DFT results

Compound  Space group  Functional  Result
orthorhombic Ba2FeS3  Pnma  r²SCAN+rVV10  elastic constant (C44) 26.3 GPa; elastic constant (C55) 31.8 GPa; elastic constant (C66) 26.9 GPa
orthorhombic Zr3AsN  Cmcm  r2SCAN meta-GGA  elastic constant (C44) 86.2 GPa; elastic constant (C55) 115 GPa; elastic constant (C66) 130 GPa
hexagonal Ba3Ga2Al4  P-6m2  r2SCAN meta-GGA  elastic constant (C11) 88.1 GPa; elastic constant (C12) 27.2 GPa; elastic constant (C13) 16.1 GPa; elastic constant (C33) 61.7 GPa; elastic constant (C44) 24.1 GPa
monoclinic Ti3Ni2Rh  P2/m  r2SCAN meta-GGA  elastic constant (C46) 0.4 GPa
monoclinic Mg3Te2Se  Cc  r²SCAN+rVV10  elastic constant (C46) -6.0 GPa
monoclinic BaCr4S7  P21/c  r2SCAN meta-GGA  elastic constant (C46) -2.4 GPa
monoclinic Zr2NiP  P21/m  r2SCAN meta-GGA  elastic constant (C11) 298 GPa; elastic constant (C12) 105 GPa; elastic constant (C13) 96.3 GPa; elastic constant (C22) 279 GPa; elastic constant (C23) 116 GPa; elastic constant (C33) 252 GPa
orthorhombic CaNiAl4  Pmma  r2SCAN meta-GGA  elastic constant (C44) 77.1 GPa; elastic constant (C55) 53.7 GPa; elastic constant (C66) 85.5 GPa